First-principles data

L10 FeNi (P4/mmm, no. 123) was studied in r²SCAN, where its magnetic moment per atom equals 1.8 Bohr magnetons per atom. Experimentally, Fe0.5Ni0.5 (alloy, Fm-3m) has a saturation moment per atom of 1.56 μB (single crystal, 300 K, disordered, volume magnetization).
Within GW (G₀W₀@PBEsol), rhombohedral BaTiO3 (R3m) is found to have a theoretical band gap of 4.3 eV. In experiments on BaTiO3 (tetragonal, P4mm), the band gap is 3.2 eV.